When MgHgZn₂TeSe₃ [Cm] (biaxially strained by +3% in the (001) plane) is calculated with DFT-PBEsol, the volume is 26.7 Å³ per atom.